First-principles data

We ran HSE06 ΔSCF on r2SCAN+rVV10 geometries on a surface Zr atom (bonded to 6 O; 1.8 Å below the adsorbate-free surface's top heavy atom) beside intact adsorbed Ta(NMe2)5 on ZrO2(-111) (monoclinic, hydroxylated, bridging OH at 4.5 nm⁻²) (adsorbed at an areal density of 0.75/nm²) (remark: its lab check passed, but had no case like this; at best metastable, as a reacted form is lower; a bond of the surface opens; less sure, as electrons probably drifted into a level that the hole pulls down; less sure for a transition metal in a compound) and found that its Zr 3d5/2 relative binding energy (substrate line set to zero) is 0.05 eV.